Calculated properties

CH3CH(a) → CH3(a) + CH(a) on the rhodium (111) surface; r2SCAN+rVV10//rev-vdW-DF2 (remark: the same calculation in rev-vdW-DF2 missed its lab check; the slab's lower magnetic state isn't used); ETS − EIS, with the adsorbed reactant as initial state 0.92 eV
reaction Ru(acac)2(CO)2* → Ru(CH3C(O)CHC(CH2)O)(acac)(CO)2* + H* on Ru(0001) precovered with 12.6 Si per nm², 1.59 nm² cell, acac: acetylacetonate; rev-vdW-DF2 (remark: this method missed its lab check on clean surfaces' barriers; the surface itself rearranges; an adsorbed state may be short-lived; the layer has a lower arrangement that the search missed; the barrier may be far too high, as the path may not begin at the reactant's lowest pose; the layer rearranges into a lower form than its reference; the search may have missed a lower arrangement of the layer; only an estimate, as no saddle converged); ETS − EIS, with the adsorbed reactant as initial state 0.63 eV
reaction SiH2N(CH3)2* → SiHN(CH3)2* + H* on Si-terminated ZrSi2(021) (axes c < a < b); rev-vdW-DF2 (remark: this method missed its lab check); ETS − EIS, with the adsorbed reactant as initial state 0.45 eV
reaction Al(C2H5)(Cp)* → Al(C2H5)* + (Cp)* on Al/Co-terminated CoAl(110); rev-vdW-DF2 (remark: this method missed its lab check); ETS − EIS, with the adsorbed reactant as initial state 0.45 eV
reaction CCCC* → 2 C2* on Si-terminated C54-TiSi2(111); optB88-vdW//rev-vdW-DF2 (remark: the same calculation in rev-vdW-DF2 missed its lab check; the surface itself rearranges); ETS − EIS, with the adsorbed reactant as initial state 1.15 eV
Br atom transfer from adsorbed TaBr3 to the Si-terminated TaSi2(10-12) surface, leaving TaBr2*; RPBE//rev-vdW-DF2 (remark: the surface itself rearranges); ETS − EIS, with the adsorbed reactant as initial state 0.17 eV
Ta(N(CH3)2)5* dissociation to Ta(N(CH3)2)4* + N(CH3)2* on the Al termination of Al3Ta(110); rev-vdW-DF2 (remark: this method missed its lab check); ETS − EIS, with the adsorbed reactant as initial state 0.47 eV; saddle-point energy with respect to the gaseous reactant -0.40 eV
the reaction AlH(N(CH3)2)2* → Al(N(CH3)2)2* + H* on Al-terminated RuAl(100); RPBE//rev-vdW-DF2; ETS − EIS, with the adsorbed reactant as initial state 1.15 eV; saddle-point energy with respect to the gaseous reactant -0.80 eV
reaction BC* → B* + C* on Al/Sc-terminated Al3Sc(111); rev-vdW-DF2 (remark: this method missed its lab check); ETS − EIS, with the adsorbed reactant as initial state 1.02 eV
the reaction MoO2F2* → MoOF2* + O* on Mo(321); optB88-vdW//rev-vdW-DF2 (remark: the same calculation in rev-vdW-DF2 missed its lab check; it probably has a faster way to split); ETS − EIS, with the adsorbed reactant as initial state 0.37 eV; saddle-point energy with respect to the gaseous reactant -4.79 eV
*CH2CH → *CH2 + *CH on the Si-terminated (111) facet of CoSi2; RPBE//rev-vdW-DF2; ETS − EIS, with the adsorbed reactant as initial state 1.73 eV
Al(CH3CH(CH2)CH3)* dissociating to Al* + CH3CH(CH2)CH3* on RhAl(110) terminated by both Al and Rh; r2SCAN+rVV10//rev-vdW-DF2 (remark: the same calculation in rev-vdW-DF2 missed its lab check); ETS − EIS, with the adsorbed reactant as initial state 1.47 eV